Formula	Space group	Functional	Result
Mn2FeSbO6	P21/c	HSE06	calculated smallest direct band-gap energy E$_{g}$,dir 2.77 eV; calculated band-gap energy (incl. SOC) 2.72 eV
TiCrGe	Pnma	r2SCAN	V$_{zz}$(Ti) 0.80 ×10²¹ V/m²; asymmetry parameter of the electric field gradient at Ti 0.89; Ti quadrupolar coupling magnitude 4.78 MHz; highest-frequency Ti NQR line 0.937 MHz; V$_{zz}$(Cr) -1.23 ×10²¹ V/m²; asymmetry parameter of the electric field gradient at Cr 0.02